Simulation summary

| Compound | Case | Functional | Remark | Mean adsorption energy per N atom, N taken from gaseous NH3 minus 3/2 H2, negative if exothermic [eV] |
|---|---|---|---|---|
| stepped Mo(321) carrying a layer of N atoms | 5.4 N atoms/nm² | BEEF-vdW on rescaled rev-vdW-DF2 geometries | the same calculation in rev-vdW-DF2 missed its lab check on pure metals | -0.81 |